Q: What does PBE0-D3(BJ)//ωB97X-D3(BJ) give for the vapor-phase addition of SiH4 to the molybdenum complex Mo((CH3)3CN)2(N(CH3)2)2 to form Mo((CH3)3CNH)((CH3)3CN)(N(CH3)2)2(SiH3) (remark: not checked against measurements)?
A: The activation enthalpy at 298 K (from separated reactants, singlet path) is 150.3 kJ/mol.

Q: What does DFT-HSE06 give for Ir on Si's site in 3C-SiC in F-43m (3C polytype, charge 0, spin 1/2, about Cs symmetry, nucleus: C with 4 Si at 1.88 to 1.89 Å, 4.77 Å from the atom with the most spin, mean of 2 alike, the highest in isotropic coupling's size of 4 such) (remark: probably depends on the cell's size)?
A: The isotropic ¹³C hyperfine coupling a is 15.5 MHz, the axial ¹³C hyperfine coupling b (A∥ = a + 2b) is 0.88 MHz, the net spin on the atom (in its Voronoi cell) is 0.010 electrons, the net s spin on the atom (in its PAW sphere) is 0.002 electrons and the net p spin on the atom (in its PAW sphere) is 0.004 electrons.

Q: What does r2SCAN on r2SCAN+rVV10 geometries give for a C atom (in C2H5Ga; bonded to 2 H, C and Ga) of the adsorbed product of the step O-H* + O-GaEt2* → (O)2GaEt* + C2H6 (earlier: GaEt3 binds at O-H and loses Et as C2H6) on SnO2(110) (rutile), hydroxylated, with 4.7 terminal OH/nm² and 4.7 bridging OH/nm² (coverage 0.78 per nm²) (remark: the product may have lower forms)?
A: The Bader charge of C (ground state) is -0.25 e, the Bader charge of C (with the core hole, counting its charge) is -1.15 e and the adsorbate's gain of Bader electrons with the core hole (which overstates the charge transfer) is 0.24.

Task: estimate the rev-vdW-DF2//r2SCAN+rVV10 result for the reaction Ga* + 3 F* + 3 HNMe2(g) → Ga vacancy + Ga(NMe2)3(g) + 3 HF(g) at a top Ga atom (originally bonded to 6 F) on GaF3(01-12) at its sixfold site (2.01 nm² cell) (remark: r2SCAN+rVV10 missed its lab check on which materials etch).
Answer: overall reaction energy per atom removed 5.00 eV

Task: estimate the r2SCAN+rVV10 on r2SCAN geometries result for cleavage fracture on (100) planes in platinum silicide (PtSi) in Pnma, no. 62 (MnP-type structure, axes b < a < c, cut between atomic planes 0.81 Å apart, with Si outermost on both sides) (remark: not checked against measurements; in r2SCAN the structure is unstable, or nearly so, even before it's strained).
Answer: relaxed work of separation (both faces together, in the 1×1 cell) 3.78 J/m² and rigid work of separation (both faces together, unrelaxed) 4.21 J/m²

Q: What does binary-encounter-Bethe (BEB) theory on G0W0 levels//ωB97X-D3(BJ) give for gaseous SeO2F (name: fluorodioxoselenium) (remark: not checked against measurements)?
A: The total electron-impact ionization cross section at 200 eV is 6.32 Å², the total electron-impact ionization cross section at 500 eV is 4.00 Å² and the total electron-impact ionization cross section at 1000 eV is 2.50 Å².

Q: What does B3LYP-D4/C-PCM give for the first transition state in the aqueous cleavage of the Si-N bond of Si(NH2)2(OH)-NHSiH3 (a cluster model of silicon nitride) by HF (6 further explicit waters, etchant at 1 mol/L, associative path; at this point: Si-O forms)?
A: The Si-N distance (bond to the leaving group) is 1.713 Å, the magnitude of the imaginary frequency is 119 cm-1, the Si-O distance (forming bond) is 2.362 Å and the angle between the forming bond and the bond to the leaving group is 85 degrees.

Task: estimate the r2SCAN+rVV10//rev-vdW-DF2 result for the reaction SiH2Cl2* → SiH2Cl* + Cl* on Si-terminated Mo3Si(110) precovered with 3.7 PF3 per nm² (1.35 nm² cell) (remark: the same calculation in rev-vdW-DF2 missed its lab check on clean surfaces' barriers; the layer rearranges into a higher form than its reference, and a lower one may exist; an adsorbed state may be short-lived).
Answer: activation barrier from the adsorbed reactant 0.49 eV

Q: What does LAK ΔSCF on r2SCAN geometries give for an O atom (neighbours Ga at 1.84 Å (which has 4 O), Ga at 2.01 Å (4 O), Zn at 2.05 Å (5 O), Ga at 2.23 Å (5 O); 2.58 Å from the defect) at an O vacancy (charge +2; the missing O was bonded to 3 Ga; nearest metals Ga at 2.1 Å, Ga at 2.6 Å, Ga at 2.7 Å, Ga at 2.9 Å and Ga at 3.8 Å) in amorphous gallium zinc oxide with an atomic Ga:Zn ratio of 5:1 (remark: not checked against measurements; a learned potential made the glass; includes a lasting rearrangement of the glass; without the cell's charged background, about 0.2 eV higher per unit of positive charge)?
A: The core-level O 1s binding-energy shift (relative to its element's mean in the defect-free film) is 0.16 eV.

Q: What does transition-state theory on r2SCAN+rVV10 give for the reaction In-O + H2 → In-H + H-O of one molecule with one In-O bond in amorphous InGaZnO4 (at one 2.18 Å bond picked as typical, with the attacked In bonded to 5 O, and the leaving O to 1 Ga, 1 Zn and 1 In at angles of 114° and 126° to the bond) (remark: not checked against measurements; a learned potential made the glass; may be several orders of magnitude too high; the search is unsure in glasses with a metal; reducing the cations instead may be far more favourable; no tunnelling or back reaction)?
A: The log10 of the rate constant in s⁻¹ (once the molecule is beside the bond, 25 °C) is 6.4 and the log10 of the rate per bond in s⁻¹ (in equilibrium with the gas at 1 bar, 25 °C) is -22.0.

Q: What does ωB97M-V/C-PCM//B3LYP-D4 give for the aqueous cleavage of the B-N bond of B(NH2)2-NHB(NH2)2 (a cluster model of boron nitride) by HF with H3O⁺ (3 further explicit waters, etchant at 1 mol/L, its parts already together, associative path) (remark: this method missed its lab check; probably overstates the barrier, as another protonated group would leave first)?
A: The Gibbs energy barrier at 25 °C (largest rise from the reactants or any minimum reached first) is 77.4 kJ/mol and the log10 of the Eyring rate per bond in s⁻¹ (25 °C, 1 mol/L of preassociated etchant) is -0.8.

Q: What does LAK with a full core hole on r2SCAN geometries give for an O atom (neighbours Ga at 1.84 Å (which has 4 O), Zn at 2.03 Å (4 O), In at 2.17 Å (6 O), In at 2.20 Å (6 O)) in amorphous In-Ga-Zn-O (In:Ga:Zn = 2:1:3) (defect-free, quenched sample 3, 1 eV broadening, energy scale calibrated to ZnO's measured peak) (remark: such values missed their lab check; a learned potential made the glass)?
A: The onset of the O K-edge absorption (where the cross-section reaches 0.25 Mb) is 532.44 eV, the centroid of the O K-edge absorption (over 528 to 548 eV) is 538.85 eV, the peak energy of the O K-edge absorption (1st of 4 peaks) is 534.2 eV, the peak energy of the O K-edge absorption (2nd of 4 peaks) is 537.6 eV, the peak energy of the O K-edge absorption (3rd of 4 peaks) is 540.3 eV and the peak energy of the O K-edge absorption (4th of 4 peaks) is 544.8 eV.